Computed values

HSE06 hybrid DFT run on wurtzite AlN, S atom occupying a N lattice site (SN), charge 0, spin 1/2, about Cs symmetry, nucleus: Al with 4 N at 1.86 to 1.90 Å, 4.99 Å from the atom with the most spin, mean of 2 alike (remark: the isotropic part lacks core polarization) finished: isotropic ²⁷Al hyperfine coupling a = 38.9 MHz, axial ²⁷Al hyperfine coupling b (A∥ = a + 2b) = 1.49 MHz